When Ta4VW (space group P4mm) is calculated with GAM (remark: doubtful), the energy relative to the Pmmm order is 0.514 meV/atom.

We ran HSE06 on Au3AgBi2In2 (space group Fmmm) (remark: doubtful: it includes the strain energy of another functional's geometry) and found that its energy relative to the Pmmm order is -17.69 meV/atom.

When TiV3Mn4 (space group C2/m) is calculated with r2SCAN (remark: doubtful: it includes the strain energy of another functional's geometry), the energy relative to the Pmmm order is 0.739 meV/atom.

When Ti3TaMn4 (space group Fmmm) is calculated with HSE06 (remark: doubtful: it includes the strain energy of another functional's geometry), the energy relative to the Pmmm order is -3.332 meV/atom.

We ran PET-OMAD-S (machine-learned potential) on Pb4SSeTe2 (space group Pmm2) and found that its energy relative to the Pmmm order is -30.21 meV/atom.

We ran SCAN+rVV10 on MgCd3S3Se (space group Fmmm) (remark: doubtful: it includes the strain energy of another functional's geometry) and found that its energy relative to the Pmmm order is -5.378 meV/atom.

When ordered Ta2.5Nb2.5Mn (space group Pmm2) (Pmm2-ordered, unlike-pair fraction 52%) is calculated with optB88-vdW (remark: doubtful: it includes the strain energy of another functional's geometry), the energy relative to the Pmmm order is 6.528 meV/atom.

When Cs4AuH3 (space group Fmmm) (Fmm2 order) is calculated with TPSSh (remark: doubtful: it includes the strain energy of another functional's geometry), the energy relative to the Pmmm order is 1.904 meV/atom.

When W2NiPt (space group Cmcm) is calculated with MACE-MPA-0 (machine-learned potential), the energy relative to the Pmmm order is 5.240 meV/atom.